monoclinic europium chloride (Eu2Cl5) (space group C2/c), europium-151 Mössbauer spectra / r²SCAN+rVV10 / δIS (Eu, rel. to EuF3): -6.6 mm/s
orthorhombic europium tantalum oxide (EuTa2O6) (space group Pnma), europium-151 Mössbauer spectra / DFT (r2SCAN) / δIS (Eu, rel. to EuF3): -11.3 mm/s / quadrupole coupling eQV_zz at the Eu site: 17.18 mm/s / Vzz at the Eu nucleus: 13.7 ×10²¹ V/m² / EFG asymmetry parameter η at the Eu site: 0.01
orthorhombic europium scandium selenide (EuSc2Se4) (space group Pnma), europium-151 Mössbauer spectra / DFT (r2SCAN) / δIS (Eu, rel. to EuF3): -12.1 mm/s / quadrupole coupling eQV_zz at the Eu site: 1.36 mm/s / Vzz at the Eu nucleus: 1.08 ×10²¹ V/m² / EFG asymmetry parameter η at the Eu site: 0.54
monoclinic cesium rubidium europium fluoride (Cs2RbEuF6) (space group P21/c), europium-151 Mössbauer spectra / DFT (r2SCAN) / δIS (Eu, rel. to EuF3): 2.3 mm/s
LaEuGe2O7 (space group C2), 151Eu Mössbauer spectrum / DFT (r2SCAN) / δIS (Eu, rel. to EuF3): 2.2 mm/s
cubic Eu-Hg compound EuHg (space group Pm-3m), europium-151 Mössbauer spectra / DFT (r2SCAN) / δIS (Eu, rel. to EuF3): -7.5 mm/s / quadrupole coupling eQV_zz at the Eu site: -1.56 mm/s / Vzz at the Eu nucleus: -1.24 ×10²¹ V/m² / EFG asymmetry parameter η at the Eu site: 0.00
trigonal EuRhTeO6 (space group P-31c), europium-151 Mössbauer spectra / DFT (r2SCAN) / δIS (Eu, rel. to EuF3): -2.1 mm/s
EuLu2F8 (space group C2/m), 151Eu Mössbauer spectrum / DFT (r2SCAN) / δIS (Eu, rel. to EuF3): -16.4 mm/s / quadrupole coupling eQV_zz at the Eu site: 9.08 mm/s / Vzz at the Eu nucleus: 7.22 ×10²¹ V/m² / EFG asymmetry parameter η at the Eu site: 0.33
orthorhombic potassium europium vanadium oxide (KEuVO4) (space group Cmcm), europium-151 Mössbauer spectra / DFT (r2SCAN) / δIS (Eu, rel. to EuF3): -10.8 mm/s / quadrupole coupling eQV_zz at the Eu site: 19.10 mm/s / Vzz at the Eu nucleus: 15.2 ×10²¹ V/m² / EFG asymmetry parameter η at the Eu site: 0.18
orthorhombic radium cerium europium oxide (RaCe2EuO6) (space group Pmc21), europium-151 Mössbauer spectra / DFT (r2SCAN) / δIS (Eu, rel. to EuF3): -8.9 mm/s
monoclinic EuSc3(BO3)4 (space group C2/c), europium-151 Mössbauer spectra / DFT (r2SCAN) / δIS (Eu, rel. to EuF3): 0.3 mm/s
monoclinic strontium europium molybdenum oxide (Sr2EuMoO6) (space group P21/c), europium-151 Mössbauer spectra / DFT (r2SCAN) / δIS (Eu, rel. to EuF3): -4.7 mm/s
EuCrPoO6 (space group P-31c), 151Eu Mössbauer spectrum / DFT (r2SCAN) / δIS (Eu, rel. to EuF3): -1.3 mm/s
monoclinic C24H28EuLiN8S4 (space group C2), europium-151 Mössbauer spectra / r²SCAN+rVV10 / δIS (Eu, rel. to EuF3): -1.9 mm/s
rhombohedral EuZr(BO3)2 (space group R-3), europium-151 Mössbauer spectra / DFT (r2SCAN) / δIS (Eu, rel. to EuF3): -14.0 mm/s / quadrupole coupling eQV_zz at the Eu site: -5.18 mm/s / Vzz at the Eu nucleus: -4.12 ×10²¹ V/m² / EFG asymmetry parameter η at the Eu site: 0.00
EuSc2O4 (space group Fd-3m), 151Eu Mössbauer spectrum / DFT (r2SCAN) / δIS (Eu, rel. to EuF3): -8.0 mm/s / quadrupole coupling eQV_zz at the Eu site: 0.00 mm/s